{"compound": "Ba6SnO8", "space_group": "Fm-3m", "method": "SevenNet-l3i5 (machine-learned potential)", "lowest zone-center optical phonon frequency (negative if imaginary) [1/cm]": 41.23}
{"compound": "UCoSb", "space_group": "F-43m", "method": "BEEF-vdW", "remark": "doubtful", "lowest zone-center optical phonon frequency (negative if imaginary) [1/cm]": 136.2}
{"compound": "FeCoNi2", "space_group": "Pmm2", "method": "EAM (force field)", "lowest zone-center optical phonon frequency (negative if imaginary) [1/cm]": 148.3}
{"compound": "CoPd7Si2", "space_group": "I4/mmm", "method": "MACE-MPA-0 (machine-learned potential)", "lowest zone-center optical phonon frequency (negative if imaginary) [1/cm]": 72.48}
{"compound": "BiGaO3", "space_group": "R-3c", "method": "SevenNet-l3i5 (machine-learned potential)", "lowest zone-center optical phonon frequency (negative if imaginary) [1/cm]": -134.3}
{"compound": "DyCuNiGe2", "space_group": "I-4m2", "method": "MACE-MPA-0 (machine-learned potential)", "lowest zone-center optical phonon frequency (negative if imaginary) [1/cm]": 56.04}
{"compound": "Ge3Nb3N4O6", "space_group": "Amm2", "method": "SevenNet-0 (machine-learned potential)", "lowest zone-center optical phonon frequency (negative if imaginary) [1/cm]": 69.81}
{"compound": "AuAg4", "space_group": "I4/m", "method": "HSE06", "lowest zone-center optical phonon frequency (negative if imaginary) [1/cm]": 83.83}
{"compound": "NbMo6", "space_group": "Fmmm", "method": "PET-OMAD-S (machine-learned potential)", "lowest zone-center optical phonon frequency (negative if imaginary) [1/cm]": 60.02}
{"compound": "3C-SiC", "space_group": "F-43m", "system": "+2% biaxial strain in the (111) plane, other dimensions held", "method": "AM05", "lowest zone-center optical phonon frequency (negative if imaginary) [1/cm]": 746.4, "ε∞ (isotropic average)": 7.163, "directionally averaged long-wavelength refractive index": 2.676, "extraordinary minus ordinary refractive index": -0.030, "measured": "unstrained SiC (3C, F-43m): electronic permittivity = 6.52; unstrained SiC (cubic, F-43m): refractive index = 2.65 (at 589 nm); unstrained SiC (phase not stated): size of the birefringence = 0.043 (single crystal, at 589 nm)"}
{"compound": "Cd3Al2Se6", "space_group": "R3", "method": "MACE-MPA-0 (machine-learned potential)", "lowest zone-center optical phonon frequency (negative if imaginary) [1/cm]": 39.64}
{"compound": "LiPt4Ni2Pd2", "space_group": "Imm2", "method": "PET-OMat-S (machine-learned potential)", "lowest zone-center optical phonon frequency (negative if imaginary) [1/cm]": 82.31}
{"compound": "Ru6Zn5P", "space_group": "Immm", "method": "PBEsol", "lowest zone-center optical phonon frequency (negative if imaginary) [1/cm]": 47.79}
{"compound": "LuTaN2O", "space_group": "P2_1/c", "method": "MACE-MPA-0 (machine-learned potential)", "lowest zone-center optical phonon frequency (negative if imaginary) [1/cm]": 63.37}
{"compound": "C4H3BrN2", "space_group": "P21/c", "system": "at 6 GPa", "method": "rVV10", "lowest zone-center optical phonon frequency (negative if imaginary) [1/cm]": 36.56}
{"compound": "C5H3Br2N", "space_group": "Fmm2", "method": "PET-MAD-S 1.6+D3(BJ) (machine-learned potential)", "lowest zone-center optical phonon frequency (negative if imaginary) [1/cm]": 26.61}